Simulation summary

When KNaRbSb in F-43m, No. 216 is calculated with HSE06 hybrid DFT, the a is 8.228 Å, the mass density is 3.212 g/cc, the mean distance to the closest neighbouring atom is 3.563 Å and the shortest nearest-neighbor distance is 3.563 Å.
When a V_Hg^0 center in F6Hg2Nb in P-31m, No. 162 (27-atom cell) is calculated with DFT (PBEsol), the electronic density of states near the Fermi level (within about 0.4 eV) is 0.067 states/eV per atom.
When AuRuTa(110) surface in I4mm, No. 107 (11.7 Å film) is calculated with MGGAC, the work function is 4.85 eV.
When Hg2S3TeZn2(11-20) surface in P3m1, No. 156 (8.1 Å film) is calculated with DFT (PBEsol), the E_vac − E_VBM is 5.36 eV.
When Si substituting for Ga (next to 1 N) in Ga3N2P in P3m1 (1 in 12) is calculated with HSE06 hybrid DFT, the substitution energy E_sub is 0.02 eV.
When Se4Ta2Ti in C2/m, No. 12 is calculated with PET-OMat-S (machine-learned potential), the K_0 is 90 GPa.
We ran r2SCAN meta-GGA on the (101) surface of Hf2Ti4In2C in I4/mmm (9.8 Å film) and found that its work function is 4.35 eV.
When a V_Ir^0 center (site 1 of 3) in Ir3Y in C2/m, No. 12 (36-atom cell) is calculated with HISS, the electronic density of states near the Fermi level (within about 0.4 eV) is 0.525 states/eV per atom.